First-principles data

Formula, Symmetry, Case, Method, DOS near E_F (about ±0.4 eV) [states/eV per atom], E_strained − E_unstrained [meV per atom], Average in-plane stress (tensile positive) [GPa]
HfMoCo2Si2, Pmc21, "+1.5% biaxial strain in the (001) plane, other dimensions held", DFT-PBE, 0.616, 8.734, 6.830